Compound & Symmetry & System & Functional & Remark & γ$_{surf}$ [J/m^2] \\
\hline
tetragonal Ca$_3$Ga$_2$GeO$_{12}$Sn$_2$(211) slab & I4$_1$/acd & - & r2SCAN & may be polar & 1.74 \\
CsLaS2 & R-3m & (10-14) surface & r2SCAN & - & 0.34 \\
Gd3SbO7 & Cmcm & (110) surface & r2SCAN & - & 1.32 \\
rhombohedral InO$_2$Sn(10$\bar{1}$1) slab & R$\bar{3}$m & - & r2SCAN & - & 0.66 \\
orthorhombic Cs$_2$O$_4$Te(102) slab & Pnma & - & r2SCAN+rVV10 & - & 0.32 \\
monoclinic Ca$_2$NbO$_6$Y(111) slab & P2$_1$/c & - & r2SCAN & - & 1.21 \\
AlB$_2$Cr$_2$ MAB phase(061) slab & - & - & r2SCAN & - & 2.43 \\
triclinic O$_4$SbTb(010) slab & P$\bar{1}$ & - & r2SCAN & - & 1.43 \\
CdTiO3 & Pnma & (100) surface & r2SCAN & - & 1.07 \\
HgSn2Bi2 & I4/mmm & (001) surface & r2SCAN+rVV10 & - & 0.21 \\
orthorhombic LiO$_{21}$Sr$_3$Ta$_3$Ti$_5$(101) slab & Cmc2$_1$ & - & r2SCAN & - & 1.03 \\
MgZn2Te3 & Cmc21 & (110) surface & r2SCAN+rVV10 & - & 0.39 \\
triclinic Li$_4$O$_{16}$Sn$_3$V$_5$(10$\bar{1}$) slab & P1 & - & r2SCAN & may be polar & 0.63 \\
monoclinic CaMg$_3$Zn(10$\bar{1}$) slab & P2$_1$/m & - & r2SCAN & - & 0.84 \\
monoclinic Cs$_2$O$_{12}$W$_3$Zr(010) slab & C2 & - & r2SCAN+rVV10 & - & 0.76 \\
hexagonal Ag$_2$SmZn$_3$(21$\bar{3}$1) slab & P6/mmm & - & r2SCAN & - & 1.21 \\